Simulation summary

Calculations on the surface reaction Ta(HI)NI2* → TaNI2* + HI* on the N termination of ε-phase TaN(10-11) with rev-vdW-DF2 (remark: this method puts whole depositions too far uphill) yield a reaction energy (each species adsorbed separately) of -0.62 eV.

With rev-vdW-DF2//r2SCAN+rVV10, we obtain for the reaction [CH3S]* + Ru(EtCp)2 → EtCp* + [CH3S]Ru(EtCp)* (Ru(EtCp)2 = bis(ethylcyclopentadienyl)ruthenium) at a full inhibitor layer of methanethiol (bound by MeSH → CH3S* + ½ H2; 6.1 per nm²) on bare Cu(111) (1.48 nm² cell) (remark: not checked against measurements; a product has no bond to the surface, and might desorb) a reaction energy (from the separated reactants to the adsorbed products) of 1.01 eV.

With r2SCAN+rVV10//rev-vdW-DF2, we obtain for the reaction Rh(EtCp)(chd)* → Rh(chd)* + (EtCp)* on Rh(111) (chd: 1,3-cyclohexadiene) (remark: this method puts whole depositions too far uphill; the slab's lower magnetic state isn't used) a reaction energy (each species adsorbed separately) of -2.21 eV.

Calculations on the reaction CH2CO* → CH2* + CO* on Ru(10-15) with r2SCAN+rVV10//rev-vdW-DF2 (remark: not checked against measurements) yield a reaction energy (each species adsorbed separately) of -0.61 eV.

With optB88-vdW//rev-vdW-DF2, we obtain for the reaction Ti(N(CH3)2)2Cl2* → Ti(N(CH3)2)2Cl* + Cl* on Al-terminated γ-TiAl(110) (remark: this method puts whole depositions too far uphill) a reaction energy (each species adsorbed separately) of 0.26 eV.

With r2SCAN+rVV10, we obtain for the reaction O-Sn(NMe2)3* + H → O-Sn(NMe2)2* + HNMe2 (ligand's removal by a hydrogen atom; following O-H* + Sn(NMe2)4 → O-Sn(NMe2)3* + HNMe2; the grafted Sn is bonded to one O of the surface) on alpha-cristobalite SiO2 (101) surface, single silanol coverage 4.9 /nm² (surface cell area 1.63 nm²) (remark: not checked against measurements) a reaction energy (from the separated reactants to the separated products) of -1.80 eV, a reaction energy (from the separated reactants to the separated products, at the best site found) of -1.98 eV, a reaction energy (from the separated reactants to the adsorbed products, before desorption) of -2.71 eV and a desorption energy of the gaseous product of 0.92 eV.

Calculations on SiH2I(ads) → SiH2(ads) + I(ads) on the Mo(321) surface with RPBE//rev-vdW-DF2 (remark: not checked against measurements) yield a reaction energy (each species adsorbed separately) of -1.76 eV.

With rev-vdW-DF2, we obtain for the reaction SiH3I* → SiH2I* + H* on Si-terminated Mo3Si(110) (remark: not checked against measurements) a reaction energy (each species adsorbed separately) of 0.28 eV.